DFT results

orthorhombic CoGaMn₂ (Imm2, orthorhombic), T/K = 300 by DFT-r2SCAN => phonon frequency at which cumulative κ_lat reaches 50% of the total 117 cm-1, phonon frequency at which cumulative κ_lat reaches 90% of the total 204 cm-1
monoclinic N₂S₃Sm₄ (C2/m, monoclinic), T/K = 600 by DFT-r2SCAN => phonon frequency at which cumulative κ_lat reaches 50% of the total 56 cm-1, phonon frequency at which cumulative κ_lat reaches 90% of the total 122 cm-1
tetragonal BeCdP₄Si₂ (I4̄, tetragonal), T/K = 300 by DFT-r2SCAN => phonon frequency at which cumulative κ_lat reaches 50% of the total 54 cm-1, phonon frequency at which cumulative κ_lat reaches 90% of the total 187 cm-1
rhombohedral F₆MoV (R3̄, rhombohedral), T/K = 300 by r2SCAN+U => phonon frequency at which cumulative κ_lat reaches 50% of the total 66 cm-1, phonon frequency at which cumulative κ_lat reaches 90% of the total 180 cm-1
wurtzite-derived GeMgN₂, T/K = 300 by DFT-r2SCAN => phonon frequency at which cumulative κ_lat reaches 50% of the total 90 cm-1, phonon frequency at which cumulative κ_lat reaches 90% of the total 213 cm-1
trigonal Sb₂Te₃ (P3̄m1, trigonal), T/K = 300 by r2SCAN+rVV10 => phonon frequency at which cumulative κ_lat reaches 50% of the total 30 cm-1, phonon frequency at which cumulative κ_lat reaches 90% of the total 100 cm-1
Cs2UO4 (I4/mmm), at 300 K by DFT-r2SCAN => phonon frequency at which cumulative κ_lat reaches 50% of the total 55 cm-1, phonon frequency at which cumulative κ_lat reaches 90% of the total 329 cm-1
Rb3FeO3 (C2/m), at 300 K by r2SCAN+U => phonon frequency at which cumulative κ_lat reaches 50% of the total 37 cm-1, phonon frequency at which cumulative κ_lat reaches 90% of the total 277 cm-1
trigonal AsMnO₆Zn (P3̄1c, trigonal), T/K = 600 by r2SCAN+U => phonon frequency at which cumulative κ_lat reaches 50% of the total 80 cm-1, phonon frequency at which cumulative κ_lat reaches 90% of the total 275 cm-1
α-quartz O₂Si, T/K = 300 by DFT-r2SCAN => phonon frequency at which cumulative κ_lat reaches 50% of the total 99 cm-1, phonon frequency at which cumulative κ_lat reaches 90% of the total 373 cm-1
orthorhombic ClOTi (Pmmn, orthorhombic), T/K = 300 by r2SCAN+U+rVV10 => phonon frequency at which cumulative κ_lat reaches 50% of the total 91 cm-1, phonon frequency at which cumulative κ_lat reaches 90% of the total 356 cm-1
Ca5MgS6 (C2/m), at 600 K by DFT-r2SCAN => phonon frequency at which cumulative κ_lat reaches 50% of the total 82 cm-1, phonon frequency at which cumulative κ_lat reaches 90% of the total 210 cm-1
cubic HfMg₆S₈ (Fm3̄m, cubic), T/K = 300 by DFT-r2SCAN => phonon frequency at which cumulative κ_lat reaches 50% of the total 63 cm-1, phonon frequency at which cumulative κ_lat reaches 90% of the total 235 cm-1
cubic ClGa₃Li₄O₁₂Si₃ (P4̄3n, cubic), T/K = 600 by DFT-r2SCAN => phonon frequency at which cumulative κ_lat reaches 50% of the total 50 cm-1, phonon frequency at which cumulative κ_lat reaches 90% of the total 90 cm-1
orthorhombic AgScSe₄Sn (Imma, orthorhombic), T/K = 300 by r2SCAN+rVV10 => phonon frequency at which cumulative κ_lat reaches 50% of the total 26 cm-1, phonon frequency at which cumulative κ_lat reaches 90% of the total 99 cm-1
monoclinic Cs₂NaO₄V (P2₁/m, monoclinic), T/K = 300 by DFT-r2SCAN => phonon frequency at which cumulative κ_lat reaches 50% of the total 30 cm-1, phonon frequency at which cumulative κ_lat reaches 90% of the total 123 cm-1
tetragonal Cu₄HfTe₄ (I4̄2m, tetragonal), T/K = 300 by r2SCAN+rVV10 => phonon frequency at which cumulative κ_lat reaches 50% of the total 31 cm-1, phonon frequency at which cumulative κ_lat reaches 90% of the total 60 cm-1
Mn2Hf3S8 (C2/m), at 300 K by DFT-r2SCAN => phonon frequency at which cumulative κ_lat reaches 50% of the total 35 cm-1, phonon frequency at which cumulative κ_lat reaches 90% of the total 101 cm-1
monoclinic CuP₂ (P2₁/c, monoclinic), T/K = 300 by DFT-r2SCAN => phonon frequency at which cumulative κ_lat reaches 50% of the total 51 cm-1, phonon frequency at which cumulative κ_lat reaches 90% of the total 155 cm-1
orthorhombic MgNa₂O₄Si (Pna2₁, orthorhombic), T/K = 300 by DFT-r2SCAN => phonon frequency at which cumulative κ_lat reaches 50% of the total 61 cm-1, phonon frequency at which cumulative κ_lat reaches 90% of the total 292 cm-1
monoclinic AuO₃Y (P2₁/m, monoclinic), T/K = 300 by DFT-r2SCAN => phonon frequency at which cumulative κ_lat reaches 50% of the total 70 cm-1, phonon frequency at which cumulative κ_lat reaches 90% of the total 183 cm-1
orthorhombic O₄SeZn (Cmcm, orthorhombic), T/K = 600 by DFT-r2SCAN => phonon frequency at which cumulative κ_lat reaches 50% of the total 67 cm-1, phonon frequency at which cumulative κ_lat reaches 90% of the total 237 cm-1
monoclinic AuCuF₆ (P2₁/c, monoclinic), T/K = 300 by DFT-r2SCAN => phonon frequency at which cumulative κ_lat reaches 50% of the total 53 cm-1, phonon frequency at which cumulative κ_lat reaches 90% of the total 244 cm-1
tetragonal AgAlMg₂S₄ (I4̄2m, tetragonal), T/K = 600 by DFT-r2SCAN => phonon frequency at which cumulative κ_lat reaches 50% of the total 42 cm-1, phonon frequency at which cumulative κ_lat reaches 90% of the total 174 cm-1